Simulation summary

## thortveitite-type Sc2Ge2O7 (space group C2/m)
SevenNet-l3i5 (machine-learned potential) results
average volume per atom: 12.9 Å³ per atom

## NiSiS₃ (space group C2/m, #12)
rVV10 results
average volume per atom: 20.0 Å³ per atom